At the r2SCAN+rVV10 level, CuMnOF2 (C2/m) shows a density of 4.65 g/cm³, an energy above competing phases of 137 meV/atom and a cohesive energy of 4.37 eV/atom.
At the r2SCAN+U level, Pb2TiReO6 (Imma) shows a density of 8.93 g/cm³, an energy above competing phases of 41 meV/atom and a states at Fermi level of 0.26 per eV per atom.
According to r²SCAN, Cr4OS5 (C2) has a density of 4.11 g/cm³ and a cohesive energy of 4.31 eV/atom.
According to r²SCAN, KMnAs (P4/nmm) has a density of 3.78 g/cm³, an energy above competing phases of -154 meV/atom and a cohesive energy of 3.01 eV/atom.
At the PBEsol level, MnGeF6 (R-3) shows a density of 3.79 g/cm³.
According to PBE, Cs2MgSiO4 (Cmc2_1) has a density of 4.02 g/cm³, an energy above competing phases of -13 meV/atom and a cohesive energy of 4.88 eV/atom.
At the r2SCAN+U level, TiTaO4 (Cmmm) shows a density of 7.07 g/cm³.
According to r2SCAN+D4, Ge2H6BrCl (Cm) has a density of 2.62 g/cm³ and an energy above competing phases of 45 meV/atom.
According to r²SCAN, RbLiCd3S4 (P3m1) has a density of 4.13 g/cm³ and a cohesive energy of 2.95 eV/atom.
At the r²SCAN level, Li2PdO2 (P-4m2) shows a density of 5.17 g/cm³, an energy above competing phases of 107 meV/atom and a cohesive energy of 3.98 eV/atom. As measured, Li2PdO2 (Li2CuO2 type, Immm) has a density of 4.85 g/cm³ (single crystal, X-ray density, single-crystal X-ray diffraction).
According to r²SCAN, NaAuO (I4/mmm) has a density of 7.75 g/cm³, an energy above competing phases of 3 meV/atom and a cohesive energy of 3.38 eV/atom.
According to PBE0, Sr3SmZr4F25 (Cm) has a density of 3.11 g/cm³ and an energy above competing phases of 14 meV/atom.
According to r2SCAN+rVV10, Eu3PI3 (P21/m) has a density of 5.77 g/cm³, an energy above competing phases of 11 meV/atom, a cohesive energy of 3.92 eV/atom and a states at Fermi level of 0.26 per eV per atom.
According to r2SCAN+rVV10, RbV2HTe2 (P4/mmm) has a density of 5.29 g/cm³ and a cohesive energy of 3.76 eV/atom.
At the r²SCAN level, YCu4Mn3O12 (Im-3) shows a density of 5.99 g/cm³, an energy above competing phases of 174 meV/atom and a cohesive energy of 4.72 eV/atom.
At the r²SCAN level, Cs7Sm2Zn7 (P-3m1) shows a density of 2.93 g/cm³, an energy above competing phases of 140 meV/atom and a states at Fermi level of 0.94 per eV per atom.
At the PBE level, Cs2PdCl4 (P4/mmm) shows a density of 3.10 g/cm³, an energy above competing phases of -47 meV/atom and a cohesive energy of 3.01 eV/atom. In the lab, Cs2PdCl4 (P4/mmm) shows a density of 3.39 g/cm³ (tetragonal).
At the r2SCAN+rVV10 level, RbAlSb2 (P4_2/mnm) shows a density of 4.28 g/cm³ and a cohesive energy of 2.97 eV/atom.
At the r²SCAN level, LiSr2Ni3 (P63/mmc) (no spin) shows a density of 3.81 g/cm³, a cohesive energy of 3.18 eV/atom and a states at Fermi level of 0.915 per eV per atom.
According to r²SCAN, Na4Mn4P3N (C2/m) has a density of 3.22 g/cm³, an energy above competing phases of 43 meV/atom and a cohesive energy of 3.28 eV/atom.
At the r2SCAN+U+rVV10 level, CaMnInO4 (C2) shows a density of 5.56 g/cm³ and an energy above competing phases of 28 meV/atom.
At the r²SCAN level, Rb6K3Rh2O9 (C2/m) shows a density of 4.05 g/cm³, an energy above competing phases of 40 meV/atom and a cohesive energy of 3.41 eV/atom.
At the r²SCAN level, Ca2PtZn (Amm2) shows a density of 5.81 g/cm³, an energy above competing phases of 11 meV/atom, a cohesive energy of 3.53 eV/atom and a states at Fermi level of 0.51 per eV per atom.
At the r2SCAN+rVV10 level, BaZnF4 (Cmcm) shows a density of 5.49 g/cm³ and a cohesive energy of 4.66 eV/atom.
At the r²SCAN level, BaCuSn (P6_3/mmc) shows a density of 5.86 g/cm³, an energy above competing phases of 128 meV/atom, a cohesive energy of 3.50 eV/atom and a states at Fermi level of 0.76 per eV per atom.
According to r2SCAN+rVV10, Sr2Lu2S5 (Cm) has a density of 5.17 g/cm³ and a cohesive energy of 5.56 eV/atom.
At the r²SCAN level, Th2AlAs (Cmcm) shows a density of 8.57 g/cm³, an energy above competing phases of 44 meV/atom, a cohesive energy of 5.53 eV/atom and a states at Fermi level of 0.67 per eV per atom.
At the r2SCAN+rVV10 level, KBiTe2 (R-3m) shows a density of 5.75 g/cm³, an energy above competing phases of -60 meV/atom and a cohesive energy of 2.85 eV/atom.
At the r2SCAN+rVV10 level, KCuRu2O6 (C2/m) shows a density of 4.62 g/cm³, a cohesive energy of 4.73 eV/atom and a states at Fermi level of 0.37 per eV per atom.
According to r²SCAN, ZrNiP (P6_3/mmc) has a density of 6.80 g/cm³, an energy above competing phases of -46 meV/atom, a cohesive energy of 5.83 eV/atom and a states at Fermi level of 0.56 per eV per atom.
At the r2SCAN+rVV10 level, Mn2ZnAs2 (Cm) shows a density of 5.79 g/cm³, an energy above competing phases of 41 meV/atom and a cohesive energy of 3.27 eV/atom.
According to r²SCAN, Li2V5O7 (P-1) has a density of 4.96 g/cm³, an energy above competing phases of -14 meV/atom and a cohesive energy of 5.77 eV/atom.